First-principles data

[DFT (LDA)] La4SnSbSe2 (P2/m, monoclinic), neutral Sb-on-Se antisite defect (site 2 of 2), 32-atom cell, from the pure elements (remark: doubtful: it includes the strain energy of another functional's geometry): defect formation enthalpy ΔHf = 1.3 eV
[DFT-HSE06] In7P3As4 (Imm2, orthorhombic), neutral P-on-As antisite defect (site 2 of 2), 28-atom cell, from the pure elements (remark: doubtful: it includes the strain energy of another functional's geometry): defect formation enthalpy ΔHf = 0.1 eV
[DFT-r2SCAN] Sc4SbTe4 (C2/m), neutral Te vacancy (4-fold site), 27-atom cell, from the pure elements: defect formation enthalpy ΔHf = 3.7 eV
[DFT-r2SCAN] Ta2NbN3 (P63/mmc), neutral Ta vacancy, 48-atom cell, from the pure elements: defect formation enthalpy ΔHf = 2.6 eV
[DFT-PBEsol] Zn8SSe7 (P3m1), neutral Zn vacancy (site 1 of 8), 48-atom cell, from the pure elements: defect formation enthalpy ΔHf = 3.3 eV
[vdW-DF-cx] Ta5GaB2 (Fmmm, orthorhombic), neutral Ga-on-Ta antisite defect (14-fold site), 32-atom cell, from the pure elements (remark: doubtful: it includes the strain energy of another functional's geometry): defect formation enthalpy ΔHf = 1.2 eV
[SevenNet-0 (machine-learned potential)] MgCo (Fd-3m, cubic), neutral interstitial Co, 24-atom cell, Mg-rich: defect formation enthalpy ΔHf = 1.4 eV
[r2SCAN+D3(BJ)-ATM] Cs2ZrSe3 (Cmcm, orthorhombic), neutral vacancy on the Se sublattice (6-fold site), 24-atom cell, from the pure elements: defect formation enthalpy ΔHf = 4.0 eV
[DFT-PBEsol] TaNbRu5Co (P4/mmm, tetragonal), neutral Nb-on-Ta antisite defect, 32-atom cell, from the pure elements: defect formation enthalpy ΔHf = 0.2 eV
[DFT-PBEsol] HfOsAs (P31m, trigonal), neutral vacancy on the Hf sublattice, 27-atom cell, from the pure elements: defect formation enthalpy ΔHf = 1.7 eV
[DFT-r2SCAN] NbV2Ga2 (C2/m), neutral Ga vacancy, 30-atom cell, from the pure elements: defect formation enthalpy ΔHf = 3.0 eV
[DFT-r2SCAN] SrYAgSe3 (C2/m, monoclinic), neutral Ar at an interstitial site, 36-atom cell, from the pure elements: defect formation enthalpy ΔHf = 2.1 eV